DFT results

Compound & Space group & System & Functional & Remark & Result \\
\hline
hydroxylated monoclinic HfO2(-111), with 2.3 terminal OH, 2.3 bridging OH and 2.3 H2O per nm² & - & Si atom (in Cl4Si2; bonded to 3 Cl and Si) of reacted Si2Cl6 (split into Cl4Si2 (on O) and 2 × Cl (on Hf)), coverage 0.76 per nm² & PBEsol ΔSCF on r²SCAN+rVV10 geometries & not checked against measurements; other products may be lower & Si 2p3/2 CLS vs. the Si site with 3 Cl and one Si as bonded neighbors in gas-phase Si2Cl6 -1.79 eV \\
cubic Ni3Si & Pm-3m, #221 & Au dissolved, rich limits from the elemental reference phases or the onset of spontaneous vacancy formation, neglecting secondary compound phases & PBEsol on r²SCAN geometries & the same calculation in r2SCAN missed its lab check; this route is in doubt & equilibrium activation energy for diffusion by the Ni vacancy mechanism, relative to its most stable site (Ni-rich limit) 2.84 eV; activation energy for Ni-vacancy-mediated diffusion at equilibrium under Si-rich conditions, referenced to the most stable site 1.93 eV \\
tetragonal MgF2 & - & Mn-on-Mg substitution & DD-RSH-CAM & this method missed its lab check & lowest stable defect charge state -1 e \\
O interstitial near the amorphous HfO2/amorphous InGa3Zn2O8 interface & - & z = 3.1 Å into a-HfO2 (z = 0 at interface 1), bonding neighbors: q = +2, 1 Hf + 2 O, and q = -2, 4 Hf & HSE06 & one site in one model; its depth differs with its charge & total spin magnetization in charge state -1 1 μ_B; minimum bond length at the O atom (O–Hf bond), charge state -1 2.104 Å; partial charge of the oxygen atom from intrinsic atomic orbitals, charge state -1 -0.74 e; maximum Hirshfeld spin moment on a single atom (O), charge state -1 0.70 μ_B \\
zircon (ZrSiO4) & - & interstitial H paired with a P-on-Si substitution, charge -1, spin 1/2, about C1 symmetry, nucleus: P with 1 H at 1.38 Å and 4 O at 1.58 to 1.71 Å, part of the defect, 3.83 Å from the atom with the most spin & DD-PBE0 on HSE06 geometries & this charge is never the stable one & N↑ − N↓ in the atom's Voronoi cell 0.006 electrons \\
decomposition of SiH4* to SiH3* + H* on Ni/Si-terminated NiSi(111) preloaded with 1.9 (Cp)/nm² & - & periodic surface cell of 1.54 square nanometres & harmonic transition-state theory on r²SCAN+rVV10//rev-vdW-DF2 & the same calculation in rev-vdW-DF2 missed its lab check on clean surfaces' barriers; the surface itself rearranges; any barrier to entering the layer is left out & base-10 logarithm of the reaction probability per incident gas molecule at 300 °C, if not blocked by the layer 0.0 \\
EtOH adsorbed on chlorinated α-Al2O3(0001), with 5.1 terminal Cl and 5.1 bridging OH per nm² & - & coverage 0.73 per nm², intact & r²SCAN+rVV10 & - & net charge of the adsorbed species by Bader partitioning 0.02 e; change in vacuum level on adsorption -0.85 eV \\
scission of surface-bound CoH(PF3)4 into surface-bound CoH(PF3)3 and PF3 on the Co/Si termination of CoSi2(110) & - & - & r²SCAN+rVV10//rev-vdW-DF2 & the same calculation in rev-vdW-DF2 missed its lab check & Ea from the adsorbed reactant 1.68 eV; apparent activation energy relative to the gas-phase reactant 1.03 eV \\
ordered Hf0.5Zr0.5O2 & Pc, #7 & Y-on-Zr substitution paired with a W-on-Hf substitution, polar orthorhombic, layer-by-layer Hf/Zr ordering on (001), defect charge +1 & r2SCAN & such values missed their lab check & initial-state O 1s core-level binding-energy shift relative to the perfect crystal (single atom 3.8 Å from the defect center, lower value of the 2 inequivalent sites at that distance) -0.20 eV; O 1s BE(defective) − BE(pristine), initial state only, single atom, higher-valued of 2 kinds of site at 3.8 Å from the defect centre 1.01 eV; initial-state chemical shift of the oxygen 1s binding energy for one atom 4.1 Å from the centre of the defect, referenced to the perfect lattice -0.08 eV \\
the aqueous equilibrium [Ce(HSO4)(H2O)8]³⁺ ⇌ [Ce(SO4)(H2O)7]²⁺ + H2O + H⁺ & - & ligand, in any protonation state: sulfate & ωB97M-V/C-PCM//B3LYP-D4 with no outer waters and a literature proton hydration energy & the same calculation in ωB97M-V/SMD missed its lab check & −log Ka at 25 °C -20.2 \\
amorphous multicomponent oxide with In, Ga and Zn cations in a mole ratio of 3:1:1 & - & O atom (bonded to 1 In, 2 Ga and 1 Zn at 1.92 to 2.20 Å), non-defective cell, melt-quench realization 7 & r²SCAN with semicore states & such values missed their lab check; a learned potential made the glass & electric quadrupole coupling constant C_Q of the O-17 nucleus 3.52 MHz \\
hexagonal WC & P-6m2, #187 & interstitial P, P on the C site with the host atom pushed off it, p(PH3) = p(H2) = 1 bar, assuming no compound formation & RPBE on rescaled r²SCAN geometries & not checked against measurements; the small cell strains the interstitial, raising its energy & log₁₀ solubility of P (P/host atomic ratio) at 100 °C -78.4; log₁₀ solubility of P (P/host atomic ratio) at 400 °C -43.1; log₁₀ solubility of P (P/host atomic ratio) at 800 °C -26.7 \\